Within DFT (r2SCAN), the (10-11) surface plane of BaGa2Ge2 in P-3m1 (t_film = 6.7 Å) (remark: doubtful) is found to have a WF of 3.27 eV.
The (110) surface plane of NiCu3 in P4/mmm (t_film = 7.1 Å) was studied in r2SCAN+rVV10, where its WF equals 4.77 eV.
Within DFT-PBEsol, the (10-11) surface plane of FeCo2Ni2 in R-3m (t_film = 4.2 Å) is found to have a WF of 4.77 eV.
Within DFT-PBEsol, the (100) surface plane of Au3Ge2 in P-1 (t_film = 19.5 Å) is found to have a WF of 4.69 eV.
Within DFT-PBEsol, the (10-10) surface of La3PdGa3Ge2 in P-62m (18.8 Å film) is found to have a WF of 2.66 eV.
Within HISS, the (100) surface plane of Ti5In2Bi in I4/mmm (t_film = 4.2 Å) is found to have a WF of 4.21 eV.
Within PBEsol+SOC, the (100) surface plane of SmCoGe in Pnma (t_film = 3.6 Å) (remark: doubtful) is found to have a WF of 3.15 eV.
The (100) surface plane of RuRh8 in I4/mmm (t_film = 12.0 Å) was studied in hybrid DFT (HSE06), where its WF equals 4.28 eV.
Within HSE12, the (100) surface of YTiGe in I4/mmm (6.0 Å film) is found to have a WF of 3.72 eV.
The (110) surface plane of Ni3Te2Se4 in C2/m (t_film = 14.4 Å) was studied in hybrid DFT (HSE06), where its WF equals 5.42 eV.
Within HSEsol, the (100) surface of BaAg2BiAs in P4/nmm (7.0 Å film) is found to have a WF of 4.33 eV.
Within DFT-PBEsol, the (110) surface plane of Cu8Al in I4/mmm (t_film = 10.8 Å) is found to have a WF of 4.58 eV.